Simulation summary

According to DFT-PBEsol, Ta3V3Si2Ge in #174 has a net magnetic moment of 0.17 μB/atom.
At the DFT-PBEsol level, PrPd2Si2 in #139 (remark: not the ground state) shows a largest spin moment on one atom of 1.942 μB.
At the DFT (LDA) level, the Ti2Cr2C3(001) surface in #12 (4.8 Å slab) shows a density of states within about 0.2 eV of the Fermi level of 0.793 states/eV per atom.
At the r²SCAN+D3(BJ) level, a neutral S vacancy (site 3 of 6) in MoVS3Se in P3m1 (36-atom cell) shows a mean outward shift of the defect site's first shell of neighbours of 0.450 Å and a largest shift of a host atom of 1.675 Å.
At the r²SCANh level, Li_Si in SiO2 (silica) in #122 (6.25% Li-doped) shows a calculated widest gap near the Fermi level of 4.619 eV, a net spin moment of the cell of 3 μB and a largest spin moment on one atom of 0.570 μB. Experimentally, undoped SiO2 (phase not stated) has a band gap of 9.0 eV (300 K).
At the DFT-HSE06 level, HfZrV2C3N in P2/m shows a calculated band gap of 0.00 eV.
According to DFT-r2SCAN, Rh6Al6SiGe2 in #148 has a density of states within about 0.4 eV of the Fermi level of 0.381 states/eV per atom and an energy of mixing from Rh2Al2Si and Rh2Al2Ge in the P-3m1 structure of 0.755 meV/atom.
At the DFT-HSE06 level, the ScZr4Co5(110) surface in #123 (8.9 Å slab) (remark: doubtful: it includes the strain energy of another functional's geometry) shows a surface energy of 2.11 J/m2.